First-principles data

With optB88-vdW//rev-vdW-DF2, we obtain for the reaction Ru(EtCp)(dmpd)* → Ru(dmpd)* + (EtCp)* on Ru(0001) precovered with 3.8 NH per nm² (1.59 nm² cell, dmpd: 2,4-dimethylpentadienyl) (remark: the same calculation in rev-vdW-DF2 missed its lab check on clean surfaces' barriers; any barrier to entering the layer is left out; the saddle is mainly another motion than the bond's breaking) a TS energy vs. gas-phase reactant of 0.22 eV.
Calculations on a freestanding ZrO2 membrane with (111) faces and 5 cation layers, derived from the polar oIII polymorph (Pca2_1) (c as polar axis, positive polar surface decorated with Cl⁻ and negative one with H⁺, areal density 1 per 46 Å² each) with one-shot HSE06 on r2SCAN+rVV10 orbitals and geometries (remark: not checked against measurements; sensitive to the arrangement of H; the k-mesh can miss a band edge) yield an electron affinity of the P+ face measured from the bulk E_C of 2.89 eV and a bulk-based EA of the negatively polarized surface of 1.61 eV.
With HSE06 on r2SCAN geometries, we obtain for GaN:Zn (P63mc, [Zn] = 2.7×10²¹ cm⁻³, 6.25% of Ga sites) (periodic dopants in the neutral charge state, lattice vectors of the r2SCAN-relaxed undoped host, spin-orbit effects omitted) (remark: not checked against measurements; its carriers are neither clearly free nor bound; the valence band edge is ill-defined) a calculated minority-spin in-gap impurity band centroid above the valence band edge of 0.28 eV, a calculated minority-spin in-gap impurity band minimum (energy above the VBM) of -0.24 eV, a calculated energy from the top of the valence band to the top of the minority-spin impurity band within the bandgap of 0.70 eV, an occupancy of the minority-spin in-gap impurity band of 22 %, a Zn contribution to the minority-spin impurity band in the band gap of 14 % and a projection of the spin-down (minority) in-gap impurity band onto the atoms adjacent to Zn of 59 %.
Calculations on dimethylbis(methylcyclopentadienyl)hafnium adsorbed on a full inhibitor layer of acetic acid (bound by AcOH + NH2* → C2H3O2* + NH3; 4.3 per nm²), less one molecule per cell, on non-crystalline Si3N4 with 4.3 surface NH2 and 4.3 surface NH per square nanometer (1.16 nm² of surface per supercell) with r2SCAN+rVV10 (remark: crowded by its periodic images; one patch of a glass that a learned potential made; the slab has a lower form) yield a shortest hydrogen–oxygen distance, from the molecule to an inhibitor of 2.29 Å, a Hf height of the precursor above the pristine layer's top heavy atom of 1.8 Å and a Bader charge of the adsorbate of 0.02 e.
With r2SCAN+rVV10, we obtain for H2S adsorbed on bare W(110) (coverage 0.88 per nm², intact) (remark: at best metastable, as a reacted form is lower in r2SCAN+rVV10) a q_ads (Bader, net) of -0.22 e and a change in work function on adsorption (ΔΦ) of -0.67 eV.
Calculations on the gas-phase dissociative ionization e⁻ + InMeF → InF⁺ + CH3 + 2 e⁻ with r2SCAN-D4//ωB97X-D3(BJ) (remark: not checked against measurements) yield an E_th (thermochemical, 0 K) of 10.38 eV.
Calculations on a 5-layer stack of WSe2 in AbA CaC AcA CaC AcA stacking (stacking listed bottom to top, anions in uppercase) with rev-vdW-DF2 with spin-orbit coupling (remark: not checked against measurements) yield a difference in mean electrostatic potential at the atomic sites (layer 2 minus layer 1, counted from the bottom) of 60.0 mV, a difference in mean electrostatic potential at the atomic sites (layer 3 minus layer 2, counted from the bottom) of 0.6 mV, a difference in mean electrostatic potential at the atomic sites (layer 4 minus layer 3, counted from the bottom) of -0.1 mV and a difference in mean electrostatic potential at the atomic sites (layer 5 minus layer 4, counted from the bottom) of -9.3 mV.
With PBEsol on r2SCAN geometries, we obtain for 1/2[1-10](111) slip in cubic BAs (space group F-43m, no. 216) (shuffle-set slip, 2×10²⁰ valence-band holes per cubic centimeter) (remark: not checked against measurements) a γ_us (normal and lateral relaxation) of 2716 mJ/m².
With DFT (LDA), we obtain for wurtzite-structure AlN containing 16.7 at.% lithium and 16.7 at.% tantalum relative to total cations (cell and ions relaxed to zero stress, one Al32Li8Ta8N48 SQS cell, single ferroelectric domain) (remark: the same calculation in r2SCAN+rVV10 missed its lab check; uncertain, as one strain is very soft) a piezoelectric coefficient d31 of -43.7 pm/V and a piezoelectric coefficient d15 of -1.1 pm/V.
Calculations on an O atom (of a hydroxyl; neighbours Zn at 2.01 Å (which has 4 O), Zn at 2.02 Å (4 O), Zn at 2.17 Å (4 O); H at 0.974 Å; 0.97 Å from the defect) at an O vacancy holding two H (charge +2; as one H on metal and a hydroxyl; the missing O was bonded to 1 Ga and 2 Zn; nearest metals Ga at 1.8 Å, Zn at 1.9 Å, Zn at 2.9 Å, Ga at 3.3 Å and Zn at 3.4 Å) in amorphous In-Ga-Zn oxide (In:Ga:Zn = 1:1:4) with LAK ΔSCF on r2SCAN geometries (remark: a learned potential made the glass; without the cell's charged background, about 0.2 eV higher per unit of positive charge) yield an O 1s core-level shift (CLS) from the mean O binding energy in the pristine film of 1.88 eV.
With ωB97M-V with measured sublimation enthalpies and rev-vdW-DF2's formation energy of the solid, we obtain for the reaction Mo((CH3)3CN)2(N(CH3)2)2(g) + 2 SiH4(g) → MoSi2(s) + 2 CH3C(CH2)CH3(g) + 2 CH3NCH2(g) + 3 H2(g) + 2 NH3(g) (remark: this method missed its lab check) an enthalpy of reaction at 298 K of -1.23 eV.
Calculations on an O atom (bonded to 1 In and 3 Zn; 3.99 Å from the defect) at interstitial H (charge -1; as a hydroxyl; nearest metals In at 2.3 Å, Zn at 2.4 Å, Zn at 2.5 Å, Zn at 2.5 Å and Zn at 2.6 Å) in amorphous InZnO_x (In/Zn = 1/5) with DFT-r2SCAN (remark: such values missed their lab check; a learned potential made the glass; metals trap two of the electrons, and in HSE06 such forms are almost never as stable as charge +1; the sign means little, as η is near 1) yield a ¹⁷O quadrupolar coupling constant C_Q of 1.99 MHz and a η_Q of 0.93.
With LAK, we obtain for Cu9S5 (space group R-3m) (r2SCAN structure) a G/A (ballistic) across (0001) of 0.149 ×10¹⁵ S/m², a G/A (ballistic) across (10-10) of 0.290 ×10¹⁵ S/m², a G/A (ballistic) across (11-20) of 0.284 ×10¹⁵ S/m² and a G/A (ballistic) across (10-11) of 0.288 ×10¹⁵ S/m².
With PW6B95-D3(BJ)//ωB97X-D3(BJ), we obtain for the addition MoO2Cl2(g) + CH4(g) → Mo(CH3O)(OH)Cl2(g) (remark: not checked against measurements) an enthalpy change of the reaction at 298 K of 107.0 kJ/mol.
Calculations on an additional Cl atom in a-Ta36Si14N50 (in one cell, at the highest saddle of the easiest endless path, with nearby atoms Si 2.12, N 2.29, Ta 2.45, Ta 2.85, Ta 3.09 Å away, without zero-point energy) with PBEsol on rescaled r2SCAN geometries (remark: not checked against measurements; for H in metallic glasses such barriers are mostly above the measured ones; a learned potential made the glass) yield an activation energy for permeation per atom relative to Cl2 gas of 3.48 eV.
With PBEsol on r2SCAN geometries, we obtain for 1/2[1-10](111) slip in cubic PbS (space group Fm-3m, no. 225) (remark: not checked against measurements; the crystal is soft or unstable, so it depends on the cell's height) an unstable SFE with out-of-plane relaxation only of 619 mJ/m².
With r2SCAN with semicore states, we obtain for an O atom (bonded to 4 In at 2.05 to 2.28 Å) in amorphous In-Ga-Zn oxide (In:Ga:Zn = 1:2:1) (defect-free, quenched sample 3) (remark: such values missed their lab check; a learned potential made the glass) a ¹⁷O quadrupolar coupling constant C_Q of 1.94 MHz.
Calculations on aluminum-doped tetragonal Hf0.5Zr0.5O2 (space group P42/nmc) with Al on 12.5% of its cation sites and compensating vacancies on 3.12% of its O sites (Hf14Zr14Al4O62 SQS supercell, one configuration, matched to the polar phase's (001) plane at 0% biaxial strain, own lowest-energy orientation) with r2SCAN+rVV10 (remark: the tetragonal cell is distorted, and is tetragonal only on average) yield an average Bader charge of Al of 2.58 e, an average Bader charge of Hf of 2.73 e, an average Bader charge of Zr of 2.69 e and an average Bader charge of O of -1.39 e.
With r2SCAN on HSE06 geometries, we obtain for N on O's site next to a vacancy of O in Si2N2O (space group Cmc21) (charge +2, spin 1/2, about Cs symmetry, nucleus: Si with 1 O at 1.62 Å and 3 N at 1.72 to 1.73 Å, 3.22 Å from the atom with the most spin, mean of 2 alike) (remark: the isotropic part lacks core polarization) a ²⁹Si Fermi contact term of 2.33 MHz and a silicon-29 dipolar hyperfine coupling constant (A∥ − A_iso)/2 of -0.34 MHz.
With B2GP-PLYP-D3(BJ)//ωB97X-D3(BJ), we obtain for dissociative electron capture by gaseous IrOBr to give IrO⁻ and atomic bromine (remark: not checked against measurements) an E_th (thermochemical, 0 K) of 1.68 eV.
With r2SCAN on r2SCAN+rVV10 geometries, we obtain for a surface Ti atom (bonded to 6 Si, and to 2 F of the adsorbate; level with the adsorbate-free surface's top heavy atom) beside intact adsorbed MoF6 on clean C54 TiSi2(001) surface (surface coverage 0.64 nm⁻²) (remark: the thin slab distorts; the surface is metastable, as it has a lower form; partly dissociated, with a bond stretched by over 18%; at best metastable, as a reacted form is lower; a bond of the surface opens) a Ti Bader charge (ground state) of 1.51 e and a Ti Bader charge (core-hole state, incl. hole charge) of 1.10 e.
Calculations on cubic Rh (space group Fm-3m, no. 225) (under (111)[1-10] shear, all other stress components relaxed) with DFT-PBEsol yield a shear stress (true) at 1.4% applied shear strain of 2.14 GPa, a shear stress (true) at 3.5% applied shear strain of 5.26 GPa, a shear stress (true) at 7% applied shear strain of 10.0 GPa, a shear stress (true) at 10.5% applied shear strain of 13.7 GPa, a shear stress (true) at 12.2% applied shear strain of 14.9 GPa and a shear stress (true) at 14% applied shear strain of 15.5 GPa.
Calculations on the gas-phase reaction GeF4(OH2) → GeF4 + H2O with PBE0-D3(BJ) yield a r(Ge-O), leaving ligand, reactant geometry of 2.259 Å, a summed Wiberg-Mayer bond order to the departing ligand of 0.23, a relaxed force constant of the bond that breaks of 27 N/m, a q_Bader(LG), reactant (LG = leaving group) of 0.08 e and a ΔE_elec for dissociation into unrelaxed fragments of 69 kJ/mol.
Calculations on tetragonal Os2Al3 (space group I4/mmm, no. 139) (r2SCAN lattice parameters and atomic positions) with LAK yield a ρλ along the a axis at constant λ of 12.3 ×10⁻¹⁶ Ω m², a resistivity–mean free path product for transport along c, constant-λ approximation of 40.8 ×10⁻¹⁶ Ω m² and a resistivity × mean free path (constant MFP, based on direction-averaged conductivity) of 16.1 ×10⁻¹⁶ Ω m².